Compound	Space group	Functional	Remark	Excess enthalpy over a mechanical mixture of Pm BaGe3Se4 and Pm BaGe3Te4 [meV/atom]
monoclinic BaGe3TeSe3	Cm	r2SCAN	doubtful: it includes the strain energy of another functional's geometry	31.65